{"compound": "Pr", "space_group": "P6₃/mmc, #194", "system": "(0001) facet, slab thickness = 8.3 Å", "method": "r2SCAN+rVV10", "remark": "doubtful", "E_surf [J/m^2]": 0.56}
{"compound": "ordered ZnS₀.₅Se₀.₅", "space_group": "P3m1, #156", "system": "(112̄0) facet, slab thickness = 5.9 Å", "method": "HSE06@PBE", "calculated energy band gap [eV]": 3.45}